Computed values

* Ag2O2Pd(010) surface (space group Immm), 4.6 Å thick: DFT-PBEsol work function Φ 5.0 eV
* MoReS4 (space group Cc): r²SCAN+D3(BJ) formation enthalpy -0.7 eV/atom
* rutile F2Mg(001) surface, 7.5 Å thick: r²SCAN+D3(BJ) (remark: doubtful: it includes the strain energy of another functional's geometry) surface formation energy 1.3 J/m²
* AgBa6BiN2 (space group P-6m2): WC maximum zone-centre vibrational frequency of the computational cell 440.3 cm^-1